Relaxed structures from a DFT study of Mo(CO)6 adsorbed on Si-terminated tetragonal MoSi2(112) precovered with 6.1 Cl per nm²

They can include metastable forms and reference structures, such as a clean host or a free molecule. Learned potentials proposed many of the starting structures, and made any amorphous part.

A slab (C6Cl10Mo33O6Si80), relaxed in rev-vdW-DF2 with the first 64 atoms held:
135
Lattice="12.8556 0 0 -0.0108 12.8556 0 0 0 30" pbc="T T F"
Si 0.033 0.033 6
Si 6.461 0.033 6
Si 3.244 3.247 6
Si 9.672 3.247 6
Si 0.028 6.461 6
Si 6.456 6.461 6
Si 3.239 9.675 6
Si 9.667 9.675 6
Si 4.03 0.817 6.673
Si 10.458 0.817 6.673
Si 0.814 4.031 6.673
Si 7.242 4.031 6.673
Si 4.025 7.245 6.673
Si 10.453 7.245 6.673
Si 0.808 10.459 6.673
Si 7.236 10.459 6.673
Mo 1.63 1.631 7.321
Mo 8.058 1.631 7.321
Mo 4.841 4.845 7.321
Mo 11.269 4.845 7.321
Mo 1.624 8.059 7.321
Mo 8.052 8.059 7.321
Mo 4.836 11.273 7.321
Mo 11.263 11.273 7.321
Si 5.657 2.445 7.968
Si 12.085 2.445 7.968
Si 2.44 5.659 7.968
Si 8.868 5.659 7.968
Si 5.652 8.873 7.968
Si 12.079 8.873 7.968
Si 2.435 12.087 7.968
Si 8.863 12.087 7.968
Si 0.015 0.015 8.641
Si 6.443 0.015 8.641
Si 3.226 3.229 8.641
Si 9.654 3.229 8.641
Si 0.01 6.443 8.641
Si 6.438 6.443 8.641
Si 3.221 9.657 8.641
Si 9.649 9.657 8.641
Mo 4.042 0.829 9.289
Mo 10.47 0.829 9.289
Mo 0.826 4.043 9.289
Mo 7.253 4.043 9.289
Mo 4.037 7.257 9.289
Mo 10.465 7.257 9.289
Mo 0.82 10.471 9.289
Mo 7.248 10.471 9.289
Si 1.642 1.643 9.937
Si 8.069 1.643 9.937
Si 4.853 4.857 9.937
Si 11.281 4.857 9.937
Si 1.636 8.071 9.937
Si 8.064 8.071 9.937
Si 4.847 11.285 9.937
Si 11.275 11.285 9.937
Si 5.639 2.427 10.609
Si 12.066 2.427 10.609
Si 2.422 5.641 10.609
Si 8.85 5.641 10.609
Si 5.633 8.855 10.609
Si 12.061 8.855 10.609
Si 2.417 12.069 10.609
Si 8.845 12.069 10.609
Mo 0.022 0.04 11.238
Mo 0.011 6.442 11.246
Mo 6.447 6.438 11.245
Mo 6.457 0.016 11.265
Mo 3.231 3.225 11.256
Mo 9.676 3.235 11.267
Mo 3.217 9.671 11.268
Mo 9.656 9.666 11.265
Si 7.246 3.996 11.85
Si 4.017 7.242 11.843
Si 4.037 0.82 11.87
Si 10.407 0.883 11.886
Si 0.811 4.03 11.865
Si 10.463 7.224 11.855
Si 7.226 10.468 11.867
Si 0.838 10.49 12.042
Si 1.618 1.623 12.602
Si 11.325 11.103 12.554
Si 4.834 4.848 12.692
Si 11.284 4.836 12.714
Si 1.594 8.047 12.678
Si 8.053 8.046 12.715
Si 8.073 1.613 12.806
Si 4.84 11.256 12.751
Mo 2.443 5.647 13.111
Mo 8.829 5.639 13.128
Mo 5.636 8.826 13.115
Mo 5.615 2.425 13.154
Mo 12.125 2.416 13.24
Mo 12.016 8.76 13.18
Mo 8.796 12.018 13.207
Mo 2.43 12.105 13.208
Si 6.466 0.004 13.828
Si 3.277 3.236 13.835
Si 0.081 6.395 13.812
Si 6.469 6.5 13.831
Si 3.324 9.517 13.802
Si 9.647 9.591 13.824
Si 9.427 3.326 13.862
Si 11.238 0.062 13.967
Si 7.032 4.136 14.324
Si 0.622 0.458 14.525
Si 4.146 0.643 14.508
Si 0.986 3.946 14.471
Si 4.082 7.077 14.466
Si 10.461 7.073 14.454
Si 7.28 10.203 14.465
Si 1.819 10.741 15.138
Cl 10.845 2.933 15.463
Cl 12.818 9.645 15.46
Cl 9.734 12.616 15.57
Cl 0.961 4.196 16.548
Cl 0.63 0.747 16.605
Cl 4.268 0.883 16.587
Cl 3.976 7.123 16.557
Cl 10.596 7.05 16.55
Cl 7.227 10.341 16.552
O 7.611 1.748 16.829
O 7.3 6.78 16.813
Cl 2.526 10.684 17.069
C 7.466 2.692 17.473
C 7.278 5.826 17.459
O 4.041 4.02 18.387
C 5.176 4.114 18.532
Mo 7.221 4.256 18.784
C 9.273 4.357 18.951
O 10.419 4.394 19.02
C 6.976 5.688 20.246
C 7.143 2.849 20.286
O 7.096 2.088 21.145
O 6.838 6.473 21.073

A slab (C6Cl10Mo33O6Si80), relaxed in rev-vdW-DF2 with the first 64 atoms held:
135
Lattice="12.8556 0 0 -0.0108 12.8556 0 0 0 30" pbc="T T F"
Si 0.033 0.033 6
Si 6.461 0.033 6
Si 3.244 3.247 6
Si 9.672 3.247 6
Si 0.028 6.461 6
Si 6.456 6.461 6
Si 3.239 9.675 6
Si 9.667 9.675 6
Si 4.03 0.817 6.673
Si 10.458 0.817 6.673
Si 0.814 4.031 6.673
Si 7.242 4.031 6.673
Si 4.025 7.245 6.673
Si 10.453 7.245 6.673
Si 0.808 10.459 6.673
Si 7.236 10.459 6.673
Mo 1.63 1.631 7.321
Mo 8.058 1.631 7.321
Mo 4.841 4.845 7.321
Mo 11.269 4.845 7.321
Mo 1.624 8.059 7.321
Mo 8.052 8.059 7.321
Mo 4.836 11.273 7.321
Mo 11.263 11.273 7.321
Si 5.657 2.445 7.968
Si 12.085 2.445 7.968
Si 2.44 5.659 7.968
Si 8.868 5.659 7.968
Si 5.652 8.873 7.968
Si 12.079 8.873 7.968
Si 2.435 12.087 7.968
Si 8.863 12.087 7.968
Si 0.015 0.015 8.641
Si 6.443 0.015 8.641
Si 3.226 3.229 8.641
Si 9.654 3.229 8.641
Si 0.01 6.443 8.641
Si 6.438 6.443 8.641
Si 3.221 9.657 8.641
Si 9.649 9.657 8.641
Mo 4.042 0.829 9.289
Mo 10.47 0.829 9.289
Mo 0.826 4.043 9.289
Mo 7.253 4.043 9.289
Mo 4.037 7.257 9.289
Mo 10.465 7.257 9.289
Mo 0.82 10.471 9.289
Mo 7.248 10.471 9.289
Si 1.642 1.643 9.937
Si 8.069 1.643 9.937
Si 4.853 4.857 9.937
Si 11.281 4.857 9.937
Si 1.636 8.071 9.937
Si 8.064 8.071 9.937
Si 4.847 11.285 9.937
Si 11.275 11.285 9.937
Si 5.639 2.427 10.609
Si 12.066 2.427 10.609
Si 2.422 5.641 10.609
Si 8.85 5.641 10.609
Si 5.633 8.855 10.609
Si 12.061 8.855 10.609
Si 2.417 12.069 10.609
Si 8.845 12.069 10.609
Mo 3.231 3.235 11.247
Mo 6.436 6.444 11.244
Mo 0.025 0.018 11.258
Mo 6.443 0.02 11.258
Mo 9.669 3.221 11.299
Mo 0.007 6.445 11.254
Mo 3.215 9.67 11.269
Mo 9.659 9.66 11.258
Si 4.034 0.827 11.868
Si 0.803 4.022 11.86
Si 7.23 4.019 11.86
Si 4.009 7.247 11.852
Si 10.461 7.232 11.866
Si 7.212 10.46 11.855
Si 10.465 0.818 11.959
Si 0.829 10.455 12.005
Si 11.3 11.19 12.581
Si 1.652 1.672 12.738
Si 4.84 4.854 12.684
Si 11.262 4.85 12.738
Si 1.604 8.044 12.695
Si 8.038 8.074 12.725
Si 4.831 11.267 12.745
Si 8.043 1.584 12.758
Mo 5.623 2.434 13.13
Mo 2.436 5.633 13.127
Mo 8.818 5.67 13.114
Mo 5.623 8.843 13.122
Mo 8.827 12.013 13.139
Mo 12.122 2.436 13.158
Mo 12.01 8.782 13.181
Mo 2.411 12.105 13.178
Si 0.057 0.067 13.823
Si 3.293 3.268 13.832
Si 9.339 3.378 13.833
Si 0.067 6.42 13.82
Si 6.467 6.494 13.821
Si 3.288 9.549 13.833
Si 9.633 9.655 13.82
Si 6.471 0.029 13.85
Si 4.011 0.792 14.486
Si 0.926 3.917 14.454
Si 6.974 4.155 14.507
Si 4.075 7.088 14.481
Si 10.296 7.217 14.471
Si 7.202 10.357 14.461
Si 10.694 12.53 14.661
Si 1.729 10.886 15.145
Cl 10.699 2.643 15.348
Cl 0.018 9.558 15.447
O 7.743 0.979 16.461
Cl 0.923 3.913 16.546
Cl 4.09 1.048 16.569
Cl 7.021 4.268 16.601
Cl 4.054 7.131 16.567
Cl 10.381 7.212 16.559
Cl 7.235 10.295 16.557
Cl 10.894 12.23 16.718
Cl 2.267 11.007 17.122
C 7.566 0.871 17.596
O 4.954 11.448 19.267
C 5.795 12.221 19.391
C 5.926 2.267 19.536
O 5.142 3.105 19.493
Mo 7.318 0.748 19.618
O 9.419 11.191 19.742
C 8.668 12.06 19.697
C 8.837 2.126 19.798
O 9.688 2.895 19.868
C 7.113 0.676 21.671
O 7.005 0.643 22.815

A slab (C6Cl10Mo33O6Si80), relaxed in rev-vdW-DF2 with the first 64 atoms held:
135
Lattice="12.8556 0 0 -0.0108 12.8556 0 0 0 30" pbc="T T F"
Si 0.033 0.033 6
Si 6.461 0.033 6
Si 3.244 3.247 6
Si 9.672 3.247 6
Si 0.028 6.461 6
Si 6.456 6.461 6
Si 3.239 9.675 6
Si 9.667 9.675 6
Si 4.03 0.817 6.673
Si 10.458 0.817 6.673
Si 0.814 4.031 6.673
Si 7.242 4.031 6.673
Si 4.025 7.245 6.673
Si 10.453 7.245 6.673
Si 0.808 10.459 6.673
Si 7.236 10.459 6.673
Mo 1.63 1.631 7.321
Mo 8.058 1.631 7.321
Mo 4.841 4.845 7.321
Mo 11.269 4.845 7.321
Mo 1.624 8.059 7.321
Mo 8.052 8.059 7.321
Mo 4.836 11.273 7.321
Mo 11.263 11.273 7.321
Si 5.657 2.445 7.968
Si 12.085 2.445 7.968
Si 2.44 5.659 7.968
Si 8.868 5.659 7.968
Si 5.652 8.873 7.968
Si 12.079 8.873 7.968
Si 2.435 12.087 7.968
Si 8.863 12.087 7.968
Si 0.015 0.015 8.641
Si 6.443 0.015 8.641
Si 3.226 3.229 8.641
Si 9.654 3.229 8.641
Si 0.01 6.443 8.641
Si 6.438 6.443 8.641
Si 3.221 9.657 8.641
Si 9.649 9.657 8.641
Mo 4.042 0.829 9.289
Mo 10.47 0.829 9.289
Mo 0.826 4.043 9.289
Mo 7.253 4.043 9.289
Mo 4.037 7.257 9.289
Mo 10.465 7.257 9.289
Mo 0.82 10.471 9.289
Mo 7.248 10.471 9.289
Si 1.642 1.643 9.937
Si 8.069 1.643 9.937
Si 4.853 4.857 9.937
Si 11.281 4.857 9.937
Si 1.636 8.071 9.937
Si 8.064 8.071 9.937
Si 4.847 11.285 9.937
Si 11.275 11.285 9.937
Si 5.639 2.427 10.609
Si 12.066 2.427 10.609
Si 2.422 5.641 10.609
Si 8.85 5.641 10.609
Si 5.633 8.855 10.609
Si 12.061 8.855 10.609
Si 2.417 12.069 10.609
Si 8.845 12.069 10.609
Mo 3.23 3.235 11.246
Mo 6.436 6.442 11.248
Mo 0.024 0.018 11.26
Mo 6.444 0.021 11.255
Mo 9.67 3.223 11.291
Mo 0.008 6.446 11.251
Mo 3.216 9.67 11.267
Mo 9.657 9.658 11.267
Si 4.032 0.824 11.866
Si 0.804 4.02 11.858
Si 7.234 4.018 11.858
Si 4.01 7.25 11.852
Si 10.457 7.236 11.867
Si 7.214 10.457 11.86
Si 10.466 0.817 11.958
Si 0.829 10.456 12.005
Si 11.297 11.187 12.583
Si 1.651 1.67 12.74
Si 4.835 4.848 12.673
Si 11.268 4.853 12.736
Si 1.605 8.045 12.692
Si 8.032 8.066 12.744
Si 4.835 11.272 12.748
Si 8.048 1.593 12.758
Mo 5.621 2.433 13.121
Mo 2.436 5.633 13.123
Mo 8.824 5.664 13.119
Mo 5.622 8.845 13.128
Mo 8.825 12.019 13.139
Mo 12.123 2.438 13.158
Mo 12.013 8.782 13.179
Mo 2.41 12.105 13.179
Si 6.473 0.046 13.843
Si 0.051 0.067 13.826
Si 3.293 3.268 13.831
Si 9.37 3.374 13.822
Si 0.074 6.42 13.814
Si 6.46 6.475 13.828
Si 3.287 9.55 13.828
Si 9.626 9.649 13.838
Si 4.006 0.793 14.489
Si 0.925 3.922 14.452
Si 7.003 4.117 14.494
Si 4.07 7.092 14.474
Si 10.37 7.16 14.472
Si 7.158 10.417 14.47
Si 10.689 12.509 14.672
Si 1.74 10.883 15.149
Cl 10.705 2.642 15.354
Cl 0.026 9.557 15.446
O 7.341 7.35 16.408
Cl 0.921 3.928 16.544
Cl 4.117 1.028 16.564
Cl 7.086 3.996 16.587
Cl 3.941 7.136 16.566
Cl 10.612 7.097 16.559
Cl 7.14 10.601 16.562
Cl 10.863 12.197 16.723
Cl 2.292 10.981 17.125
C 7.271 7.329 17.56
O 4.91 9.576 19.444
O 4.952 5.054 19.535
C 5.736 8.779 19.51
O 9.473 9.611 19.505
O 9.47 5.062 19.583
C 5.758 5.872 19.565
C 8.663 5.88 19.603
Mo 7.208 7.338 19.591
C 8.66 8.799 19.556
C 7.181 7.377 21.659
O 7.17 7.402 22.808

A slab (C6Cl10Mo33O6Si80), relaxed in rev-vdW-DF2 with the first 64 atoms held:
135
Lattice="12.8556 0 0 -0.0108 12.8556 0 0 0 30" pbc="T T F"
Si 0.033 0.033 6
Si 6.461 0.033 6
Si 3.244 3.247 6
Si 9.672 3.247 6
Si 0.028 6.461 6
Si 6.456 6.461 6
Si 3.239 9.675 6
Si 9.667 9.675 6
Si 4.03 0.817 6.673
Si 10.458 0.817 6.673
Si 0.814 4.031 6.673
Si 7.242 4.031 6.673
Si 4.025 7.245 6.673
Si 10.453 7.245 6.673
Si 0.808 10.459 6.673
Si 7.236 10.459 6.673
Mo 1.63 1.631 7.321
Mo 8.058 1.631 7.321
Mo 4.841 4.845 7.321
Mo 11.269 4.845 7.321
Mo 1.624 8.059 7.321
Mo 8.052 8.059 7.321
Mo 4.836 11.273 7.321
Mo 11.263 11.273 7.321
Si 5.657 2.445 7.968
Si 12.085 2.445 7.968
Si 2.44 5.659 7.968
Si 8.868 5.659 7.968
Si 5.652 8.873 7.968
Si 12.079 8.873 7.968
Si 2.435 12.087 7.968
Si 8.863 12.087 7.968
Si 0.015 0.015 8.641
Si 6.443 0.015 8.641
Si 3.226 3.229 8.641
Si 9.654 3.229 8.641
Si 0.01 6.443 8.641
Si 6.438 6.443 8.641
Si 3.221 9.657 8.641
Si 9.649 9.657 8.641
Mo 4.042 0.829 9.289
Mo 10.47 0.829 9.289
Mo 0.826 4.043 9.289
Mo 7.253 4.043 9.289
Mo 4.037 7.257 9.289
Mo 10.465 7.257 9.289
Mo 0.82 10.471 9.289
Mo 7.248 10.471 9.289
Si 1.642 1.643 9.937
Si 8.069 1.643 9.937
Si 4.853 4.857 9.937
Si 11.281 4.857 9.937
Si 1.636 8.071 9.937
Si 8.064 8.071 9.937
Si 4.847 11.285 9.937
Si 11.275 11.285 9.937
Si 5.639 2.427 10.609
Si 12.066 2.427 10.609
Si 2.422 5.641 10.609
Si 8.85 5.641 10.609
Si 5.633 8.855 10.609
Si 12.061 8.855 10.609
Si 2.417 12.069 10.609
Si 8.845 12.069 10.609
Mo 6.449 0.035 11.227
Mo 9.647 3.222 11.248
Mo 6.448 6.441 11.244
Mo 3.235 9.678 11.235
Mo 0.034 0.014 11.264
Mo 3.239 3.225 11.328
Mo 0.011 6.443 11.262
Mo 9.648 9.667 11.281
Si 4.055 7.219 11.848
Si 10.445 0.797 11.868
Si 3.985 0.886 11.903
Si 7.239 4.033 11.868
Si 10.462 7.229 11.898
Si 0.783 10.479 11.887
Si 0.772 4.062 11.977
Si 7.27 10.473 12.037
Si 4.905 11.108 12.536
Si 8.04 1.617 12.589
Si 11.254 4.794 12.629
Si 1.658 8.095 12.588
Si 1.624 1.59 12.727
Si 4.851 4.821 12.71
Si 8.04 8.045 12.693
Si 11.251 11.239 12.793
Mo 12.008 2.361 13.112
Mo 8.867 5.625 13.127
Mo 2.443 5.716 13.076
Mo 12.072 8.807 13.138
Mo 5.71 2.402 13.213
Mo 5.591 8.759 13.16
Mo 2.369 12.02 13.207
Mo 8.839 12.104 13.198
Si 9.727 3.226 13.83
Si 6.528 6.399 13.803
Si 3.274 9.593 13.767
Si 0.037 12.842 13.83
Si 2.723 3.462 13.948
Si 9.75 9.49 13.851
Si 4.827 0.049 13.962
Si 0.31 6.707 14.019
Si 7.06 0.475 14.535
Si 10.547 0.631 14.5
Si 7.42 3.89 14.459
Si 10.69 6.805 14.54
Si 4.091 7.005 14.452
Si 0.993 10.043 14.491
Si 0.429 3.302 15.004
Si 8.174 10.735 15.12
Cl 4.336 2.89 15.324
C 12.252 5.883 15.431
Cl 6.29 9.678 15.402
Cl 3.315 12.627 15.544
O 12.556 4.625 15.806
Cl 7.302 4.147 16.534
Cl 4.136 7.027 16.539
Cl 1.503 9.985 16.547
Cl 7.003 0.816 16.596
Cl 10.646 0.77 16.576
Cl 1.059 2.284 16.718
C 9.057 7.151 16.837
O 7.919 7.325 16.761
C 11.352 8.876 16.907
O 11.423 10.024 16.857
Cl 8.588 10.818 17.137
Mo 11.047 6.886 17.2
C 10.606 4.917 17.708
C 0.147 6.665 17.899
O 10.349 3.861 18.073
O 1.203 6.54 18.321
C 10.524 7.449 19.072
O 10.232 7.783 20.133
